r2SCAN+rVV10 predicts that the ligand transfer F* + In(CH3)3 → CH3* + InF(CH3)2, which hands CH3 to a top Al atom (originally bonded to 4 F and 2 O) on amorphous AlOF (1.39 nm² cell) (remark: one site of one small amorphous model; the starting site has a lower form) has a new C–Al bond length in the product of 1.93 angstrom.